Computed values

NaLaIrH6 (F-43m, No. 216) by r2SCAN => crystal density 5.98 g/cm³, decomposition energy ΔE_d (compound minus competing phases) 12 meV/atom, cohesive energy (E_coh) 3.48 eV/atom, DOS(E_F) 0.17 per eV per atom
NbNiB2 (Pnma, No. 62) by r2SCAN => crystal density 7.52 g/cm³, decomposition energy ΔE_d (compound minus competing phases) -45 meV/atom, DOS(E_F) 0.23 per eV per atom
Li2NiH5 (P4/mmm, No. 123) by PBEsol => crystal density 2.08 g/cm³, DOS(E_F) 0.07 per eV per atom
WH (P63/mmc, No. 194) by r2SCAN => crystal density 17.49 g/cm³, decomposition energy ΔE_d (compound minus competing phases) 191 meV/atom, cohesive energy (E_coh) 4.96 eV/atom, DOS(E_F) 0.29 per eV per atom
LuPt (Pm-3m, No. 221) by PBEsol => crystal density 15.91 g/cm³, DOS(E_F) 0.49 per eV per atom
La2PtGeI2 (P3m1) by r2SCAN+D4 => crystal density 6.77 g/cm³, decomposition energy ΔE_d (compound minus competing phases) -85 meV/atom
Ge2Br (P-3m1, No. 164) by vdW-DF-cx => crystal density 4.52 g/cm³, decomposition energy ΔE_d (compound minus competing phases) 59 meV/atom
Nb5Te4 (I4/m, No. 87) by r2SCAN => crystal density 8.11 g/cm³, decomposition energy ΔE_d (compound minus competing phases) 17 meV/atom, cohesive energy (E_coh) 5.03 eV/atom, DOS(E_F) 0.57 per eV per atom
Na6TiSi2O9 (Cmc21, No. 36) by r2SCAN => crystal density 2.70 g/cm³, decomposition energy ΔE_d (compound minus competing phases) 15 meV/atom, cohesive energy (E_coh) 5.13 eV/atom
Ce2OsPt (Amm2, No. 38) by r2SCAN => crystal density 12.39 g/cm³, decomposition energy ΔE_d (compound minus competing phases) 78 meV/atom, cohesive energy (E_coh) 6.08 eV/atom, DOS(E_F) 1.42 per eV per atom
cerium brannerite (CeTi2O6) by r2SCAN+rVV10 => crystal density 4.97 g/cm³, decomposition energy ΔE_d (compound minus competing phases) 14 meV/atom, cohesive energy (E_coh) 6.97 eV/atom
Y2Ge3 (Immm) by r2SCAN => crystal density 6.02 g/cm³, decomposition energy ΔE_d (compound minus competing phases) 13 meV/atom, DOS(E_F) 0.32 per eV per atom
Sc2TcPt (P4/mmm) by r2SCAN => crystal density 9.26 g/cm³, decomposition energy ΔE_d (compound minus competing phases) 75 meV/atom, cohesive energy (E_coh) 5.77 eV/atom, DOS(E_F) 0.86 per eV per atom
AuAlSiSe4 (I-4, No. 82) by r2SCAN => crystal density 5.40 g/cm³, decomposition energy ΔE_d (compound minus competing phases) 71 meV/atom, cohesive energy (E_coh) 3.66 eV/atom
Hf3Zr3RhIn2 (P-62m) by r2SCAN => crystal density 9.71 g/cm³, decomposition energy ΔE_d (compound minus competing phases) 13 meV/atom, cohesive energy (E_coh) 5.57 eV/atom, DOS(E_F) 1.14 per eV per atom
Ba3Ti3O6(BO3)2 (Pmn21), no spin by r2SCAN => crystal density 4.94 g/cm³, cohesive energy (E_coh) 6.55 eV/atom
Na2LiCoF6 (R-3, No. 148), nonmagnetic calculation by r2SCAN+U => crystal density 3.56 g/cm³
Sr3O(O2)2 (I4/mmm, No. 139) by r2SCAN => crystal density 4.72 g/cm³, decomposition energy ΔE_d (compound minus competing phases) 49 meV/atom
KSn2BrF4 (P4/mmm, No. 123) by r2SCAN => crystal density 4.62 g/cm³, cohesive energy (E_coh) 3.82 eV/atom
Mn3RuOs (Imm2, No. 44) by r2SCAN => crystal density 11.27 g/cm³, cohesive energy (E_coh) 4.91 eV/atom, DOS(E_F) 0.67 per eV per atom
Hg(IO3)2 (P21/c, No. 14) by r2SCAN+rVV10 => crystal density 6.67 g/cm³, decomposition energy ΔE_d (compound minus competing phases) 15 meV/atom, cohesive energy (E_coh) 2.69 eV/atom
Th2Al2C3 (C2/m) by PBEsol => crystal density 8.52 g/cm³, DOS(E_F) 0.23 per eV per atom
Pb4Bi2O7 (C2/m) by r2SCAN+rVV10 => crystal density 9.28 g/cm³, decomposition energy ΔE_d (compound minus competing phases) 28 meV/atom, cohesive energy (E_coh) 4.15 eV/atom
Mo3P5 (P-6m2, No. 187) by r2SCAN => crystal density 5.79 g/cm³, decomposition energy ΔE_d (compound minus competing phases) 10 meV/atom, cohesive energy (E_coh) 4.81 eV/atom, DOS(E_F) 0.13 per eV per atom